Calculated properties

Compound, Space group, Case, Method, Remark, Result
wurtzite GaN, P63mc, "Be on Ga's site next to a vacancy of N, net spin 0 μB at charge +2 and 1 μB at charge +1", HISS + one-dimensional multiphonon theory with HSE06 coupling, "one charge is never the lowest (negative U); from an extrapolated curve; other routes probably dominate; such values missed their lab check badly, and real capture can be far faster", direct multiphonon capture cross-section at 300 K (electron capture at charge +2) 5.9e-18 cm²
β-Si3N4, P63/m, "B on Si's site next to Si on N's site, on the N site with 3 Si neighbours at a mean 1.73 Å, net spin 1 μB at charge -1 and 0 μB at charge -2, in a metastable form at charge -2", HISS + one-dimensional multiphonon theory with HSE06 coupling, "one charge is never the lowest (negative U); the same atoms are lower as another defect; such values missed their lab check badly, and real capture can be far faster", direct multiphonon capture cross-section at 300 K (electron capture at charge -1) 5.7e-20 cm²
wurtzite ZnO, P63mc, "Te on O's site, net spin 0 μB at charge +4 and 1 μB at charge +3, in a metastable form at charge +3", DD-r²SCAN + one-dimensional multiphonon theory with HSE06 coupling, "the same atoms are lower as another defect; a lower electronic state was found; one charge is never the lowest (negative U); an unsure charge correction; one vibration describes it poorly; from an extrapolated curve; other routes probably dominate; such values missed their lab check badly, and real capture can be far faster", direct multiphonon capture cross-section at 300 K (electron capture at charge +4) 1.3e-21 cm²
tetragonal SrTiO3, I4/mcm, "Ir on Ti's site, net spin 1 μB at charge 0 and 0 μB at charge -1", DD-r²SCAN + one-dimensional multiphonon theory with HSE06 coupling, "the carrier changes its orbital on the way; depends on the cell's size; may include a distortion of the host itself; from an extrapolated curve; other routes probably dominate; such values missed their lab check badly, and real capture can be far faster", direct multiphonon capture cross-section at 300 K (hole capture at charge -1) 5.3e-20 cm²
low quartz (silica), -, "Ge(Si)–Sn(Si) center, overall spin moment 1 μB when the defect charge is -1, 0 μB when it is -2", HSE06 + one-dimensional multiphonon theory, "the same atoms are lower as another defect; the repulsion is overstated; such values missed their lab check badly, and real capture can be far faster", direct multiphonon capture cross-section at 300 K (electron capture at charge -1) 3.4e-18 cm²; direct multiphonon capture cross-section at 150 K (electron capture at charge -1) 1.7e-19 cm²; direct multiphonon capture cross-section at 450 K (electron capture at charge -1) 1.3e-17 cm²; direct multiphonon capture coefficient at 300 K (electron capture at charge -1) 5.7e-11 cm³/s; activation energy of the capture cross-section near 300 K (electron capture at charge -1) 0.09 eV
A-type lanthanum oxide, -, "point defect Fe(La), overall spin moment 5 μB when the defect charge is 0, 4 μB when it is -1", r²SCAN + one-dimensional multiphonon theory with HSE06 coupling, "the carrier changes its orbital on the way; one vibration describes it poorly; from an extrapolated curve; other routes probably dominate; such values missed their lab check badly, and real capture can be far faster", direct multiphonon capture cross-section at 300 K (electron capture at charge 0) 1.2e-17 cm²
ordered Hf0.5Zr0.5O2, "Pc, #7", "point defect F(O), O site, 1 Hf + 2 Zr neighbours at a mean 2.11 Å, net moment 0 μB at charge +1 and 1 μB at charge 0, metastable form at charge +1", HISS + one-dimensional multiphonon theory with HSE06 coupling, "from an extrapolated curve; near or past the s-wave limit, so it only shows fast capture; such values missed their lab check badly, and real capture can be far faster", direct multiphonon capture cross-section at 300 K (electron capture at charge +1) 1.1e-13 cm²
4H-silicon carbide, -, "Si(C)–F(i) center, quasi-cubic (k) C site, total magnetic moment 1 μB for q = +2 and 0 μB for q = +1, metastable configuration for q = +1", HISS + one-dimensional multiphonon theory with HSE06 coupling, "one charge is never the lowest (negative U); from an extrapolated curve; other routes probably dominate; such values missed their lab check badly, and real capture can be far faster", direct multiphonon capture cross-section at 300 K (electron capture at charge +2) 1.4e-24 cm²